Simulation summary

When Ge (Fd-3m) with Si on 3.12% of the Ge sites (1.4×10²¹ cm⁻³) (periodic array of neutral dopants, at the undoped r2SCAN lattice, no spin-orbit coupling, conduction band edge taken at L) is calculated with LAK on r²SCAN geometries (remark: not checked against measurements), the impurity scattering potential for electrons (rms matrix element times cell volume) at q = 1.11 Å⁻¹ and 0.03 eV from the conduction band edge is 19 eV Å³. When heavily doped Ge (Fd-3m) with C substituting for 1.56% of the host atoms (6.8×10²⁰ cm⁻³) (neutral dopants on a regular lattice, r2SCAN cell of the dopant-free crystal, SOC off, L valley used for the CBM) is calculated with LAK on r²SCAN geometries (remark: not checked against measurements), the impurity scattering potential for electrons (rms matrix element times cell volume) at q = 0.96 Å⁻¹ and 0.02 eV from the conduction band edge is 230 eV Å³. We ran HSE06 on r²SCAN geometries on InGaZnO$_4$ in the R3m structure with 11.1% Hf occupancy of the In positions (dopant density 1.4×10²¹ cm⁻³) (crystal with separate Ga and Zn layers, neutral dopants in a periodic supercell, undoped r2SCAN lattice parameters, C$_s$ site symmetry, without SOC) (remark: not checked against measurements; another form is close in energy, and other methods may prefer it) and found that its impurity scattering potential for electrons (rms matrix element times cell volume) at q = 0.73 Å⁻¹ and 1.51 eV from the conduction band edge is 43 eV Å³. When InAs (F-43m) at a substitutional Bi doping level of 5.6×10²⁰ cm⁻³ (As-site dopant fraction x = 3.12%) (regular array of uncharged dopant atoms, r2SCAN+rVV10-optimized cell of the undoped host, spin-orbit effects omitted) is calculated with r2SCAN (remark: not checked against measurements), the impurity scattering potential for electrons (rms matrix element times cell volume) at q = 0.90 Å⁻¹ and 1.27 eV from the conduction band edge is 61 eV Å³. When SnO$_2$ (P42/mnm) doped on the O site at an atomic ratio F/(F + O) = 1.04% (5.7×10²⁰ cm⁻³) (without spin-orbit coupling, periodic arrangement of neutral dopant atoms, undoped bulk r2SCAN cell dimensions) is calculated with TASK on r²SCAN geometries (remark: not checked against measurements), the impurity scattering potential for electrons (rms matrix element times cell volume) at q = 0.57 Å⁻¹ and 1.07 eV from the conduction band edge is 75 eV Å³. When β-phase Ga$_2$O$_3$ (C2/m) at a doping level of 3.2×10²¹ cm⁻³ (Ge substituting for 8.33% of the Ga atoms) (dopants: neutral and periodic, site neighbors: 4 O, lattice: undoped r2SCAN, site symmetry: m, SOC: off) is calculated with r2SCAN (remark: not checked against measurements; another form is close in energy, and other methods may prefer it), the impurity scattering potential for electrons (rms matrix element times cell volume) at q = 0.87 Å⁻¹ and 1.74 eV from the conduction band edge is 100 eV Å³. When InGaZnO4 (R3m) with Al on 4% of the Ga sites (4.9×10²⁰ cm⁻³) (crystal with Ga and Zn in separate layers, periodic array of neutral dopants, at the undoped r2SCAN lattice, no spin-orbit coupling) is calculated with LAK on r²SCAN geometries (remark: not checked against measurements), the impurity scattering potential for electrons (rms matrix element times cell volume) at q = 0.50 Å⁻¹ and 0.80 eV from the conduction band edge is 35 eV Å³. When 3C-SiC (F-43m) with Sn on 3.7% of the Si sites (1.8×10²¹ cm⁻³) (periodic array of neutral dopants, at the undoped r2SCAN lattice, no spin-orbit coupling) is calculated with LAK on r²SCAN geometries (remark: not checked against measurements), the impurity scattering potential for electrons (rms matrix element times cell volume) at q = 0.96 Å⁻¹ and 0.89 eV from the conduction band edge is 6 eV Å³. We ran TASK on r²SCAN geometries on the R3m phase of InGaZnO$_4$ with aluminum impurities occupying 4% of the zinc lattice sites (4.9×10²⁰ per cm³) (host crystal with unmixed Ga and Zn layers at its undoped r2SCAN lattice constants, regularly spaced neutral dopants, without spin-orbit effects) (remark: not checked against measurements) and found that its impurity scattering potential for electrons (rms matrix element times cell volume) at q = 0.50 Å⁻¹ and 0.80 eV from the conduction band edge is 28 eV Å³. We ran HSE06 on r²SCAN geometries on cubic In$_2$O$_3$ (space group Ia-3) in which Tl replaces 3.12% of the In atoms (9.5×10²⁰ cm⁻³) (periodic neutral impurity centers of point group 2, first coordination shell of 6 O, pristine r2SCAN lattice vectors, non-SOC calculation) (remark: not checked against measurements; another form is close in energy, and other methods may prefer it) and found that its impurity scattering potential for electrons (rms matrix element times cell volume) at q = 0.62 Å⁻¹ and 1.21 eV from the conduction band edge is 84 eV Å³. We ran r2SCAN on SnO$_2$ (P42/mnm) doped on the Sn site at an atomic ratio Ge/(Ge + Sn) = 2.08% (5.7×10²⁰ cm⁻³) (without spin-orbit coupling, periodic arrangement of neutral dopant atoms, undoped bulk r2SCAN cell dimensions) (remark: not checked against measurements) and found that its impurity scattering potential for electrons (rms matrix element times cell volume) at q = 0.57 Å⁻¹ and 1.07 eV from the conduction band edge is 6 eV Å³. We ran LAK on r²SCAN geometries on heavily doped Si (Fd-3m) with Sb substituting for 0.781% of the host atoms (3.9×10²⁰ cm⁻³) (without spin-orbit coupling, periodic arrangement of neutral dopant atoms, undoped bulk r2SCAN cell dimensions) (remark: not checked against measurements) and found that its impurity scattering potential for electrons (rms matrix element times cell volume) at q = 0.58 Å⁻¹ and 0.04 eV from the conduction band edge is 8 eV Å³. When β-Ga2O3 (C2/m) with Hf on 2.5% of the Ga sites (9.5×10²⁰ cm⁻³) (periodic array of neutral dopants, site beside 6 O, at the undoped r2SCAN lattice, no spin-orbit coupling) is calculated with HSE06 on r²SCAN geometries (remark: not checked against measurements), the impurity scattering potential for electrons (rms matrix element times cell volume) at q = 0.67 Å⁻¹ and 1.19 eV from the conduction band edge is 15 eV Å³. When SiC (polytype 4H, P63mc) with 7.6×10²⁰ cm⁻³ of P impurities at 1.56% occupancy of the C sublattice (neutral dopant in a periodic supercell, hexagonal site with 4 Si neighbors, undoped r2SCAN lattice parameters, 3m site symmetry, without SOC) is calculated with HSE06 on r²SCAN geometries (remark: not checked against measurements; another form is close in energy, and other methods may prefer it), the impurity scattering potential for electrons (rms matrix element times cell volume) at q = 1.18 Å⁻¹ and 0.00 eV from the conduction band edge is 91 eV Å³. We ran r2SCAN on GaN:Se (P6₃mc) with [Se] = 9.2×10²⁰ cm⁻³ (2.08% of N sites) (without spin-orbit coupling, periodic arrangement of neutral dopant atoms, undoped bulk r2SCAN cell dimensions) (remark: not checked against measurements) and found that its impurity scattering potential for electrons (rms matrix element times cell volume) at q = 0.61 Å⁻¹ and 1.21 eV from the conduction band edge is 50 eV Å³. When InGaZnO$_4$ in the R3m structure with 25% Hf occupancy of the Ga positions (dopant density 3.1×10²¹ cm⁻³) (host crystal with unmixed Ga and Zn layers at its undoped r2SCAN lattice constants, regularly spaced neutral dopants, without spin-orbit effects) is calculated with r2SCAN (remark: not checked against measurements), the impurity scattering potential for electrons (rms matrix element times cell volume) at q = 1.12 Å⁻¹ and 2.69 eV from the conduction band edge is 58 eV Å³.